Calculations on orthorhombic TiMo₂Co₂Si₃ (Cmcm) with DFT (PBE) yield a mean nearest-neighbour (NN) distance of molybdenum for a coordination number of 15 of 2.862 angstrom.